When an In atom (bonded to 6 O; 3.63 Å from the defect) at an O vacancy (charge 0; the missing O was bonded to 3 In and 1 Zn; nearest metals In at 1.3 Å, In at 2.1 Å, Zn at 2.2 Å, In at 2.9 Å and Ga at 3.0 Å) in amorphous form of InGaZnO4 is calculated with HSE06 on r2SCAN geometries (remark: such values missed their lab check, which had only other elements; a learned potential made the glass), the ¹¹⁵In quadrupolar coupling constant C_Q is 167 MHz.
When an In atom (bonded to 6 O; 2.58 Å from the defect) at interstitial H (charge +1; as a hydroxyl; nearest metals Zn at 2.2 Å, Zn at 2.6 Å, In at 2.6 Å, In at 2.7 Å and In at 2.8 Å) in amorphous In-Ga-Zn oxide (In:Ga:Zn = 4:2:3) is calculated with HSE06 on r2SCAN geometries (remark: such values missed their lab check, which had only other elements; a learned potential made the glass), the ¹¹⁵In quadrupolar coupling constant C_Q is 203 MHz.
When an In atom (bonded to 6 O; 3.81 Å from the defect) at an O vacancy (charge 0; the missing O was bonded to 4 In; nearest metals In at 1.9 Å, In at 2.2 Å, In at 2.6 Å, In at 2.7 Å and Zn at 3.2 Å) in a-InGaZnO (In:Ga:Zn = 2:1:1) is calculated with r²SCAN (remark: such values missed their lab check, which had only other elements; a learned potential made the glass), the ¹¹⁵In quadrupolar coupling constant C_Q is 243 MHz and the quadrupolar asymmetry parameter ηQ is 0.79.
We ran HSE06 on r2SCAN geometries on an In atom (bonded to 6 O; 3.98 Å from the defect) at interstitial H (charge +1; as a hydroxyl; nearest metals Zn at 2.3 Å, Ga at 2.5 Å, Zn at 2.5 Å, In at 2.6 Å and Zn at 2.9 Å) in a-InGaZnO (In:Ga:Zn = 1:1:4) (remark: such values missed their lab check, which had only other elements; a learned potential made the glass; includes a lasting rearrangement of the glass) and found that its ¹¹⁵In quadrupolar coupling constant C_Q is -360 MHz.
We ran LAK on r2SCAN geometries on an In atom (bonded to 5 O at 2.09 to 2.23 Å) in amorphous In-Ga-Zn oxide (In:Ga:Zn = 3:2:1) (defect-free, quenched sample 1) (remark: such values missed their lab check, which had only other elements; a learned potential made the glass) and found that its ¹¹⁵In quadrupolar coupling constant C_Q is 281 MHz.
We ran r2SCAN with semicore states on an In atom (bonded to 6 O at 2.10 to 2.48 Å) in amorphous In-Ga oxide (In:Ga = 3:1) (defect-free, quenched sample 2) (remark: such values missed their lab check, which had only other elements; a learned potential made the glass) and found that its ¹¹⁵In quadrupolar coupling constant C_Q is 250 MHz.
When an In atom (neighbours O at 2.04, 2.07, 2.10 and 2.31 Å; H at 1.89 Å; nearest metal In at 3.19 Å; 1.89 Å from the defect) at an O vacancy holding two H (charge 0; as two H on metals; the missing O was bonded to 2 In, 1 Ga and 1 Zn; nearest metals Ga at 2.2 Å, Zn at 2.2 Å, In at 2.2 Å, In at 2.3 Å and In at 3.6 Å) in a-InGaZnO (In:Ga:Zn = 10:1:1) is calculated with HSE06 on r2SCAN geometries (remark: such values missed their lab check, which had only other elements; a learned potential made the glass), the ¹¹⁵In quadrupolar coupling constant C_Q is 219 MHz and the quadrupolar asymmetry parameter ηQ is 0.62.
We ran HSE06 on r2SCAN geometries on an In atom (neighbours O at 2.10, 2.23, 2.24, 2.30 and 2.35 Å; H at 1.85 Å; nearest metal In at 3.12 Å; 1.85 Å from the defect) at an O vacancy holding one H (charge +1; as H on metal; the missing O was bonded to 3 In and 1 Zn; nearest metals In at 2.0 Å, In at 2.4 Å, In at 2.5 Å, Zn at 2.9 Å and In at 3.4 Å) in amorphous In-Ga-Zn oxide (In:Ga:Zn = 5:1:3) (remark: such values missed their lab check, which had only other elements; a learned potential made the glass; the structure isn't a minimum in HSE06) and found that its ¹¹⁵In quadrupolar coupling constant C_Q is -278 MHz and its quadrupolar asymmetry parameter ηQ is 0.34.
When an In atom (bonded to 6 O; 3.35 Å from the defect) at interstitial H (charge -1; as H on metal; nearest metals Ga at 1.8 Å, In at 1.8 Å, In at 2.9 Å, Ga at 3.0 Å and Ga at 3.3 Å) in amorphous In-Ga oxide (In:Ga = 2:1) is calculated with HSE06 on r2SCAN geometries (remark: such values missed their lab check, which had only other elements; a learned potential made the glass; usually not the lowest form at this charge), the ¹¹⁵In quadrupolar coupling constant C_Q is 198 MHz.
When an In atom (bonded to 5 O; 3.79 Å from the defect) at an O vacancy (charge 0; the missing O was bonded to 3 In; nearest metals In at 1.3 Å, In at 1.9 Å, In at 2.6 Å, In at 3.6 Å and Zn at 3.8 Å) in a-InGaZnO (In:Ga:Zn = 3:1:2) is calculated with r²SCAN (remark: such values missed their lab check, which had only other elements; a learned potential made the glass), the ¹¹⁵In quadrupolar coupling constant C_Q is 174 MHz and the quadrupolar asymmetry parameter ηQ is 0.68.
We ran HSE06 on r2SCAN geometries on an In atom (with a share of the trapped electrons; neighbours O at 2.06, 2.24 and 2.25 Å; nearest metal In at 2.89 Å; 4.09 Å from the defect) at interstitial H (charge -1; as a hydroxyl; nearest metals Zn at 2.3 Å, Zn at 2.5 Å, In at 2.5 Å, In at 2.8 Å and Ga at 3.0 Å) in a-InGaZnO (In:Ga:Zn = 3:1:1) (remark: such values missed their lab check, which had only other elements; a learned potential made the glass; metals trap two of the electrons, and in HSE06 such forms are almost never as stable as charge +1; includes a lasting rearrangement of the glass) and found that its ¹¹⁵In quadrupolar coupling constant C_Q is -476 MHz and its quadrupolar asymmetry parameter ηQ is 0.44.
We ran LAK on r2SCAN geometries on an In atom (bonded to 6 O; 3.20 Å from the defect) at interstitial H (charge -1; as H on metal; nearest metals In at 2.0 Å, In at 2.0 Å, In at 2.7 Å, In at 3.1 Å and In at 3.2 Å) in amorphous In-Zn oxide (In:Zn = 5:1) (remark: such values missed their lab check, which had only other elements; a learned potential made the glass; usually not the lowest form at this charge; includes a lasting rearrangement of the glass) and found that its ¹¹⁵In quadrupolar coupling constant C_Q is 238 MHz.